Within DFT-r2SCAN, Pb2Pt (space group Fm-3m) is found to have a bulk elastic modulus of 80 GPa.